We ran rVV10 on titanium-site scandium (site 2 of 2) in ordered Hf0.5Ti0.5S0.25Se1.75 (No. 156) (x_Sc = 12.5%) (remark: doubtful: the average over energy may be far from the value at the Fermi level itself, and can even change the other way) and found that its D(E) averaged from about 0.4 eV below to about 0.4 eV above E_F is 0.224 states/eV per atom.

We ran HSE on TaNi2Al5 (100) (No. 139) (film 5.9 angstroms in thickness) (remark: doubtful: it includes the strain energy of another functional's geometry) and found that its surface formation energy is 1.88 J m-2.

When U2Co3Si (10-10) (No. 194) (film 4.4 angstroms in thickness) is calculated with rVV10 (remark: doubtful: it includes the strain energy of another functional's geometry), the surface formation energy is 2.25 J m-2.

We ran GGA-PBEsol on AcCuF6 (11-20) (No. 166) (film 7.1 angstroms in thickness) and found that its net magnetic moment μ is 0.25 Bohr magnetons per atom.

We ran r²SCAN on Sr5Ca2 (001) (No. 12) (film 9.1 angstroms in thickness) and found that its average nearest-neighbor distance ⟨d_NN⟩ is 4.099 angstrom, its height difference between the highest and lowest nuclei in the film is 8.035 angstrom and its closest atom–atom distance is 4.063 angstrom.

We ran BEEF-vdW on tantalum-site zirconium (site 2 of 3) in TiTa3Mo4 (No. 123) (1 out of 12) and found that its D(E) averaged from about 0.4 eV below to about 0.4 eV above E_F is 1.112 states/eV per atom.

We ran r²SCAN on the (11-20) surface of NbPtGe (P-6m2) (10.8 Å film) and found that its surface formation energy is 1.63 J m-2.

We ran GGA-PBEsol on Mn3Rh (Pm-3m) and found that its a is 3.552 angstrom, its density is 9.920 g cm⁻³, its average nearest-neighbor distance ⟨d_NN⟩ is 2.512 angstrom and its closest atom–atom distance is 2.512 angstrom.

When a neutral arsenic-on-phosphorus antisite defect (site 2 of 2) in Ga6P4SbAs (No. 21) (48-site supercell, all Δμ = 0 relative to the elemental phases) is calculated with OFR2 (remark: doubtful: it includes the strain energy of another functional's geometry), the formation enthalpy is 0.05 eV.

We ran HSE on Ni2CuAl4 (No. 160) (remark: doubtful: it includes the strain energy of another functional's geometry) and found that its E_form is -0.20 eV per atom.

We ran GGA-PBEsol on Ca3AuIn3Ge2 (No. 189) and found that its elastic constant C33 is 116.5 GPa, its elastic constant C44 is 45.72 GPa, its polycrystalline Poisson's ratio ν (Hill average) is 0.222, its longitudinal wave velocity of the polycrystalline aggregate is 4.194 km s⁻¹, its polycrystalline transverse sound velocity is 2.506 km s⁻¹ and its Debye temperature from elastic constants is 290.6 K.

When a 2D sheet of ordered Hf0.5Zr0.5STe is calculated with HISS, the ionisation energy is 5.60 eV.

When a neutral aluminum-on-titanium antisite defect (14-fold site) in Ti6Al2P (No. 189) (54-site supercell, all Δμ = 0 relative to the elemental phases) is calculated with SevenNet-l3i5 (machine-learned potential), the formation enthalpy is 0.36 eV.

When lutetium-site hafnium in Lu3Au3Sb4 (No. 220) (1 out of 12) is calculated with HSE (remark: doubtful: it includes the strain energy of another functional's geometry), the substitution energy E_sub is 2.32 eV.

We ran r²SCAN on a neutral molybdenum-on-copper antisite defect in Cu6MoO8 (No. 200) (30-atom host supercell) (remark: doubtful) and found that its average outward relaxation of the first-neighbor shell around the defect is 0.017 angstrom and its max. displacement of host atoms is 0.064 angstrom.

When rhombohedral dysprosium oxide fluoride is calculated with HSE, the largest on-site spin moment is 4.931 μ_B.